First-principles data

We ran HSE06@PBE on the (11-20) surface of Al2AsSb [R3m] (film 4.2 angstroms in thickness) and found that its conduction band minimum below the vacuum level is 3.40 eV.
When a thin film exposing the (11-20) face of GeTe (thickness ≈ 8 Å, Sn substituted for the outermost Ge) is calculated with DFT-LDA, the conduction band minimum below the vacuum level is 4.24 eV.
We ran HSE06@PBE on a sheet of In2SeS [R3m] (1 layer) (remark: doubtful) and found that its conduction band minimum below the vacuum level is 4.33 eV.
We ran r2SCAN meta-GGA on the (11-20) surface of VTl2CS [P-6m2] (film 5.2 angstroms in thickness) and found that its conduction band minimum below the vacuum level is 3.42 eV.